compound & symmetry & case & theory & WF [eV] \\
\hline
Ga3 Nb5 & I4/mcm & (100) slab, terminated by Nb over Ga & r2SCAN & 3.53 \\
Sc2CrB6 & Pbam & (110) surface, ending in Sc over B, half a plane of B, B and Sc & r2SCAN & 4.22 \\
YZrSb & I4/mmm & (001) surface, ending in Y over Sb & r2SCAN+rVV10 & 2.52 \\
Ca1 N1 Ni1 Si1 & P4/nmm & (100) slab, terminated by Ca1 N1 Ni1 Si1 over Ca1 N1 Ni1 Si1 & r2SCAN & 3.14 \\
SrRh2P2 & I4/mmm & (001) surface, ending in Sr over P & r2SCAN & 3.06 \\
La1 Mg1 Ni1 Sn2 & P4/nmm & (001) slab, terminated by half a plane of Mg over Sn & r2SCAN & 3.49 \\
Sc2 Y1 Zn1 & Immm & (001) slab, terminated by Sc over Sc & r2SCAN & 3.58 \\
Al1 Cu1 & C2/m & (001) slab, terminated by Al over Cu & r2SCAN & 4.38 \\